Simulation summary

At the ωB97X-D3(BJ) level, gaseous Ge(O)Me2⁻ (doublet, anion of: dimethyloxogermanium) shows a d(Ge–O) of 1.700 Å, a germanium–carbon distance (centre to ligand) of 2.016 Å, an angle C-Ge-C of 102 deg and an angle subtended at Ge by C and O of 113 deg.
According to PBE0-D3(BJ)/SMD//B3LYP-D4 with no outer waters and a literature proton hydration energy, the solution-phase equilibrium [Ce(NO3)(H2O)8]²⁺ ⇌ [Ce(NO3)(OH)(H2O)6]⁺ + H⁺ + H2O (solvent: water) (ligand, in any protonation state: nitrate) (remark: the same calculation in ωB97M-V/SMD missed its lab check; the method's mean absolute error on like measurements is 4.1 log units) has a −log₁₀ Ka (T = 25 °C) of 6.1.
At the DFT-r2SCAN level, an O atom (bonded to 4 In; 3.86 Å from the defect) at an O vacancy (charge +2; the missing O was bonded to 1 In, 1 Ga and 2 Zn; nearest metals Zn at 2.1 Å, In at 2.5 Å, Ga at 2.6 Å, Zn at 2.7 Å and Zn at 3.5 Å) in amorphous InGaZnO_x (In/Ga/Zn molar ratio 4/2/3) (remark: not checked against measurements; a learned potential made the glass; includes a lasting rearrangement of the glass; without the cell's charged background, about 0.2 eV higher per unit of positive charge; with the core hole its sign may differ) shows an O 1s binding energy shift in the initial-state approximation, relative to the O mean in the pristine film of -0.46 eV and an initial-state O 1s core-level binding energy shift relative to the same atom in the defect-free structure of 0.00 eV.
According to r2SCAN+rVV10, the removal of one surface atom as ZnCl2(g) on initially bare wurtzite ZnO(10-10) with 1.5 × 10¹⁴ O cm⁻² each replaced by 2 Cl (surface unit cell of 1.34 nm²) (remark: not checked against measurements; an upper bound) has a removal energy of the most easily removed site found, with surface species providing any ligands of 3.95 eV.
At the HSE06 on r2SCAN geometries level, a Ga atom (bonded to 5 O; to 4 O without the defect; 3.82 Å from the defect) at an O vacancy holding one H (charge -1; as H on metal; the missing O was bonded to 1 In and 2 Ga; nearest metals Ga at 1.4 Å, In at 1.9 Å, Ga at 2.1 Å, In at 3.4 Å and Ga at 3.5 Å) in amorphous InGaZnO_x (In/Ga/Zn molar ratio 1/4/1) (remark: such values missed their lab check; a learned potential made the glass; metals trap two of the electrons, and in HSE06 such forms are almost never as stable as charge +1; the sign means little, as η is near 1) shows a ⁷¹Ga quadrupole coupling C_Q (eQV_zz/h) of -10.9 MHz.
At the scalar-relativistic MP2 level, an isolated neutral Li–Pb atom pair (zero of energy at infinitely separated atoms, lowest electronic state obtained) (remark: not checked against measurements; lacks spin-orbit coupling, which matters here) shows a pair potential V(r) at r = 0.7 Å of 157.7 eV, a pair potential V(r) at r = 0.8 Å of 100.1 eV, a pair potential V(r) at r = 0.9 Å of 64.31 eV, a pair potential V(r) at r = 1 Å of 42.06 eV, a pair potential V(r) at r = 1.1 Å of 28.07 eV and a pair potential V(r) at r = 1.2 Å of 19.06 eV.
At the DFT-HSE06 level, hexagonal ZrRhSn [P-62c] (crystal structure from r2SCAN) shows an average Fermi velocity of 3.22 ×10⁵ m/s.
According to r2SCAN+rVV10, a surface Si atom (bonded to 3 N, and to O of the adsorbate; 1.4 Å below the adsorbate-free surface's top heavy atom) beside reacted HCHO (turned into CH4NO (with NH2 from the slab, on Si)) on β-Si3N4(0001) with 6.0 NH2 and 6.0 NH per nm² (coverage 0.67 per nm²) (remark: other products may be lower) has a d_min(Si–N) of 1.71 Å, a longest Si–N bond of 1.72 Å and a substrate–adsorbate bond distance d(Si–O) of 1.65 Å.
At the DFT-PBEsol level, the Σ3 (110) twist grain boundary in rock-salt TaC (remark: not checked against measurements) shows an interfacial work of separation of 3.94 J/m².
At the PBEsol + Landauer transport level, the Σ3 asymmetric tilt grain boundary in face-centred cubic rhodium that joins an (552) plane to an (112) plane about the [1-10] tilt axis (remark: the same calculation in r2SCAN missed its lab check) shows a specific resistance (resistance × area) of 0.182 fΩ m², a mean electron reflectivity seen from the (552) grain of 28.8 %, a mean electron reflectivity seen from the (112) grain of 29.9 % and a ballistic Landauer conductance per unit area of 1.612 ×10¹⁵ S/m².
According to r2SCAN on r2SCAN+rVV10 geometries, a free-standing (110) film of 2 cation layers cut from α-PbO2-type (Pbcn) TiO2 (indexed on a 4.5 × 5.5 × 4.9 Å cell, bare) (remark: not checked against measurements) has a specific surface energy (mean of both faces) of 1.01 J/m² and a magnitude of the vacuum-level step across the film of 0.00 eV.
At the a collision-limit estimate on PBE0-D3(BJ) level, the gas-phase reaction TaI5 → TaI4 + I (remark: not checked against measurements) shows a log10 of the upper-bound first-order rate constant (s⁻¹) in the high-pressure limit at 200 °C of -3.4, a log10 of the upper-bound first-order rate constant (s⁻¹) in the high-pressure limit at 300 °C of 0.2 and a log10 of the upper-bound first-order rate constant (s⁻¹) in the high-pressure limit at 400 °C of 2.7.
According to DFT-PBEsol, the Ruddlesden–Popper (RP) compound Ba4Hf3O10 (I4/mmm, zero stress, ideal RP cell axes, a ≤ b) (remark: the same calculation in PBEsol on the r2SCAN+rVV10 structure missed its lab check; its symmetry isn't settled) has an optical dielectric constant ε_opt (E ∥ a) of 4.58, a bb component of the electronic dielectric tensor of 4.58 and an ε∞ along c of 4.62.
According to PBEsol with a finer k-mesh on r2SCAN+rVV10 geometries, an IrAl/Hf0.5Zr0.5O2/IrAl capacitor (polar Pca2_1 (001) film, (110) electrodes, short-circuited) (8 cation planes thick, ordered alloy, CsCl-type IrAl strained to fit the film, abrupt single-domain model, polarization counted from cubic fluorite, polarized from bottom to top, with one O vacancy in the outermost layer at the top interface, one per 79 Å², neutral cell) (remark: not checked against measurements) has a VFE (uncorrected, relative to O2 at 0 K) of 3.66 eV.
According to a collision-limit estimate on r2SCAN-D4//PBE0-D3(BJ) with Lindemann falloff, the gas-phase reaction MoO2(acac)2 → MoO2(acac) + acac (acac: acetylacetonate) (remark: not checked against measurements) has a log10 of the upper-bound rate coefficient in s⁻¹ (300 °C, 100 Pa N2 buffer gas) of -8.2.
At the HSE06-D3//r2SCAN+rVV10 level, aniline adsorbed on amorphous SiO2 with 4.1 F per nm² (adsorbed without dissociation, 0.69/nm²) (remark: not checked against measurements; one small patch, and a learned potential made the glass; the surface is metastable, as it has a lower form) shows an Ead (negative values indicate attraction to the surface) of -0.78 eV.
At the r2SCAN with half a core hole level, an O atom (neighbours Ga at 1.81 Å (which has 4 O), Zn at 1.86 Å (4 O), In at 2.07 Å (6 O)) in low-density a-InGaZnO4 model with ρ = 5.24 g·cm⁻³ (undefected host, quenched structure no. 1, broadening width 1 eV, energies corrected to reproduce the experimental peak in ZnO) (remark: such values missed their lab check; a learned potential made the glass) shows an oxygen K-edge XAS onset (0.25 Mb cross-section threshold) of 532.48 eV, an O K-edge absorption centroid position in the 528–548 eV window of 539.00 eV, an oxygen K-edge absorption peak energy (1st of 2 peaks) of 535.8 eV and an O K-edge absorption peak energy (2nd of 2 peaks) of 539.5 eV.
According to optB88-vdW//rev-vdW-DF2, Si adatom on Mo(110) precovered with 12.5 C atoms per nm² (1.12 nm² surface supercell) (remark: the same calculation in rev-vdW-DF2 missed its lab check on clean surfaces; the surface itself rearranges; the layer rearranges into a lower form than its reference; the layer has a lower arrangement that the search missed; may include a further rebuilding of the surface) has a ΔE_form (ref. SiH4(g) and H2(g)) of -1.72 eV and a change in adsorption energy relative to the clean surface (positive = weaker binding) of -0.67 eV.
According to r2SCAN-D4/SMD//B3LYP-D4, the aqueous cleavage of the Si-O bond of Si(CH3)-O at a corner of the cage Si4O6, whose other corners bear H (a cluster model of a low-k organosilicate) by HF (associative pathway, 3 additional explicit waters, etchant concentration 1 mol/L) (remark: this method missed its lab check) has a Gibbs free energy of association of the separated reactants into the reactant complex at 25 °C of 31.9 kJ mol⁻¹, a ΔG at 25 °C from the separated reactants to the first transition state (Si–F bond formation with hydrogen transfer) of 54.7 kJ mol⁻¹, a ΔGIM relative to the sum of the isolated reactants (adduct intermediate, T = 25 °C) of 50.1 kJ mol⁻¹ and a Gibbs free energy of the product complex relative to the separated reactants at 25 °C of -52.6 kJ mol⁻¹.
According to r2SCAN+rVV10//rev-vdW-DF2, H atom transfer from adsorbed CH3CHCH3 to the Si-terminated C54-TiSi2(111) surface, leaving CH3CCH3* (remark: not checked against measurements) has a surface reaction energy ΔE, each adsorbate in its own cell of 0.66 eV.
At the ωB97M-V//ωB97X-D3(BJ) level, the gas-phase ion-pair formation e⁻ + TiCl2(NMe2)2 → TiCl2(NMe2)⁺ + NMe2⁻ + e⁻ (remark: not checked against measurements) shows a minimum energy thermochemically required for the reaction at 0 K of 10.28 eV.
According to r2SCAN+rVV10 with its own Born charges and ε∞, a periodic (110) heterostructure of alternating B1-phase MgO and BeO layers (3 and 1 cation planes in turn, stress-free, space group Pm, pseudocubic axes a ≤ b, single domain at 0 K and fixed strain) (remark: not checked against measurements; r2SCAN+rVV10 misses the rise in permittivity seen in real (Be,Mg)O films) has an εa(0) of 8.26, a static dielectric constant along b of 8.26 and a static relative permittivity along the c axis of 9.77.
At the scalar-relativistic MP2 level, an isolated pair of neutral Mn and Ru atoms (lowest electronic state found, head-on collision, by centre-of-mass energy) (remark: not checked against measurements; less sure, as one determinant describes the pair poorly; far from CCSD(T), as second order isn't enough) shows an apsis of the collision at 3 eV of 1.441 Å and an apsis of the collision at 10 eV of 1.350 Å.
At the HSE06 on r2SCAN+rVV10 geometries level, wz-GaN with a cation-site B concentration of 16.7% ((0001) film, -1% epitaxial strain, one Ga40B8N48 SQS supercell) (remark: this method missed its lab check) shows a computed band gap Eg (counting any defect levels) of 3.66 eV.